First-principles data

crystal  case  functional  remark  bond length C-H [Å]  bond length C-O [Å]  bond length C-C [Å]  height above the adsorbate-free surface's top heavy atom [Å]
low-cristobalite SiO₂ (101) facet terminated by single silanols at 4.9/nm²  C atom (in C4H10AlO4; bonded to H, O and 2 C) of the adsorbed product of the step O-AlMe(OiPr)* + O3 → O-Al(OiPr)(CH2-OOOH)* (earlier: AlMe2(OiPr) monomer binds at O-H and loses Me as CH4), areal coverage of 0.61 per square nanometer  r2SCAN+rVV10  the product may have lower forms  1.10  1.43  1.52  2.2